Simulation summary

Q: What does DFT-HSE06 give for Ga4TaNb3O16 (space group C2)?
A: The mixing energy relative to GaTaO4 and GaNbO4 in the P2/c structure is -0.167 meV atom⁻¹.